crystal  system  theory  remark  ε(+1/0) − E_VBM, a-Al2O3 [eV]
an O vacancy near the interface of amorphous Al2O3 on amorphous SiO2  4.1 Å into the amorphous Al2O3 from interface 2, at a site bonded to 3 Al  HISS  one site in one model; a metastable level in HSE06; includes a wider rearrangement of the stack; the carrier is trapped on other atoms nearby; the same calculation in HSE06 missed its lab check  4.55